Calculated properties

According to r2SCAN meta-GGA, the (001) facet of monoclinic FeNi2 (P2/m) (18.1 Å film) has an electronic density of states near the Fermi level (within about 0.2 eV) of 0.799 states/eV per atom, a spin polarization near EF of -64.88 % and a max. atomic spin moment ms of 3.100 μB.

At the r2SCAN meta-GGA level, the neutral Mo self-interstitial in trigonal MoS2Se2Ti (P3m1) (24-atom cell, from the pure elements) (remark: doubtful: it includes the strain energy of another functional's geometry) shows a formation enthalpy of 0.22 eV.

At the DFT (PBE) level, monoclinic ordered In0.375Ga0.375Al0.25P (C2) shows a me* of 0.12 mₑ.

According to vdW-DF-C09, a neutral Te vacancy (next to 3 Ti) in TiTaTe4 (P-3m1) (24-atom cell) has an electronic density of states near the Fermi level (within about 0.4 eV) of 0.688 states/eV per atom.

According to SevenNet-0+D3(BJ) (machine-learned potential), an isolated sheet of monoclinic InSb3SeTe5 (Pm) (2 layers) has an energy of cleavage of 0.42 J m-2.

At the PET-OMat-S (machine-learned potential) level, neutral antisite S on the Ge sublattice in orthorhombic CGeMgS (Pmm2) (32-atom cell, from the pure elements) shows a formation enthalpy of 1.82 eV.

According to SevenNet-0+D3(BJ) (machine-learned potential), the (100) facet of tetragonal ordered Sc0.75In0.25N (I4/mmm) (9.0 Å film) has a surface energy γ of 1.51 J m-2.

According to MACE-MPA-0 (machine-learned potential), In substituting for Sn in orthorhombic strontium tin oxide (Imma) (1 in 6) has a substitutional energy of 1.57 eV.